First-principles data

Calculations on CuGaSTe (Cc) with HSE yield a m_e* of 0.14 mₑ.

Calculations on rhombohedral InTaF6 (R-3) with GGA-PBEsol (remark: doubtful) yield a m_e* of 3.28 mₑ.

With GGA-PBEsol, we obtain for hexagonal KScS2 (P63/mmc) a m_e* of 0.67 mₑ.

Calculations on C4H5NO4S (P-1) with r2SCAN+D3(BJ) yield a m_e* of 2.75 mₑ.

Calculations on tetragonal PbTiO3 (P4mm) with TASK (remark: doubtful: the result may have an error that comes from the set-up or the analysis) yield a m_e* of 1.13 mₑ.

Calculations on tetragonal BaSrCa2Bi2O (I4mm) (constrained to the BaSrCa2Sb2O lattice) with r²SCAN yield a m_e* of 0.18 mₑ.

With r²SCAN, we obtain for Ac2SeH4 (R-3m) (remark: doubtful) a m_e* of 0.98 mₑ.

With r²SCAN, we obtain for RhPS (Pmn21) a m_e* of 0.47 mₑ.

With r2SCAN+rVV10, we obtain for rhombohedral BaTl2Se2O8 (R-3m) a m_e* of 0.56 mₑ.

With r2SCAN+D3(BJ), we obtain for monoclinic C8H6S2 (P21/c) (uniaxial strain ∥ [001]: +0.75%) (remark: doubtful) a m_e* of 2.84 mₑ.

Calculations on 3R-molybdenum diselenide (uniaxial strain ∥ [0001]: +1%) with rev-vdW-DF2 yield a m_e* of 0.60 mₑ. When MoSe2 (P63/mmc) is measured, the electron mass is 0.8 m_e (monolayer).

Calculations on rhombohedral CsCoS2 (R3m) (constrained to the CsIrS2 lattice) with PBEsol+SOC yield a m_e* of 0.62 mₑ.

With GGA-PBEsol, we obtain for monoclinic Sr3Ga2As4 (C2/c) a m_e* of 0.30 mₑ.

Calculations on monoclinic ordered ZrI0.5Cl0.5Br2 (Cm) (Cm chemical order, 67% hetero-pairs) with vdW-DF-cx (remark: doubtful: the gap is so narrow that the bands may be inverted) yield a m_e* of 2.06 mₑ.

Calculations on cubic LiNbRuPb (F-43m) with LDA yield a m_e* of 0.40 mₑ.

Calculations on monoclinic C8H6N2S6 (P21/c) (at p = 1.5 GPa) with HSE06+D3(BJ) yield a m_e* of 0.51 mₑ.

With HSE06+D3(BJ), we obtain for monoclinic C16F8I2 (P21/c) (at p = 6 GPa) a m_e* of 1.92 mₑ.

Calculations on rhombohedral In2ScB2N5 (R3m) with LAK yield a m_e* of 0.27 mₑ.

Calculations on monoclinic K4Ag3AuZr2S8 (C2) with HSE yield a m_e* of 0.39 mₑ.

With HSE, we obtain for trigonal BaBiAsO6 (P312) a m_e* of 0.49 mₑ.

Calculations on B8 magnesium telluride (uniaxial strain ∥ [1-100]: -0.5%) with r²SCAN yield a m_e* of 0.29 mₑ.

With r2SCAN+D3(BJ), we obtain for triclinic ordered AlSe0.25S0.75 (P1) (constrained to the Ga4SeS3 lattice) (remark: doubtful) a m_e* of 0.44 mₑ.

With r2SCAN+D3(BJ)-ATM, we obtain for triclinic C8H7BrSe2 (P-1) a m_e* of 2.32 mₑ.

Calculations on rhombohedral GaAl3BP5 (R3m) with r²SCAN yield a m_e* of 0.21 mₑ.

Calculations on ZrSe2O6 (P-3m1) (-3% biaxial strain in the (0001) plane) with rev-vdW-DF2 yield a m_e* of 0.84 mₑ.

With GGA-PBEsol, we obtain for rhombohedral Pb4GeS2Se3 (R3m) (constrained to the Pb4SnS2Se3 lattice) (remark: doubtful: the gap is so narrow that the bands may be inverted) a m_e* of 0.13 mₑ.

With N12, we obtain for trigonal K2SrMnV2O8 (P-3m1) a m_e* of 1.90 mₑ.

With r2SCAN-L, we obtain for hexagonal lead sulfide (PbS) (P63mc) ((0001)-plane biaxial strain: +1%) a m_e* of 0.23 mₑ. Experimentally, unstrained PbS (halite, Fm-3m) has an electron mass of 0.16 m_e.

With r²SCAN, we obtain for monoclinic Y3Ga3In2N8 (P2/m) a m_e* of 0.20 mₑ.

With vdW-DF-cx, we obtain for monoclinic Sr2Bi2O7 (C2/m) a m_e* of 0.46 mₑ.

Calculations on orthorhombic carbon disulfide (CS2) (Cmce) (at p = 1 GPa) with MS1 (remark: doubtful) yield a m_e* of 1.05 mₑ.

Calculations on Na2MgSnS4 (I-42m) with LDA yield a m_e* of 0.29 mₑ.